Simulation summary

At the RPBE ΔSCF on r2SCAN+rVV10 geometries level, a surface Cu atom (bonded to 9 Cu, and to N of the adsorbate; 0.1 Å above the adsorbate-free surface's top heavy atom; one of 2 alike) beside intact adsorbed N2H4 on pristine copper (111) substrate (coverage = 1.14/nm2) shows a Cu 2p3/2 core-level binding energy relative to E_F (calibrated against one experimental peak) of 932.54 eV and a Cu 2p3/2 CLS relative to the substrate component of -0.27 eV.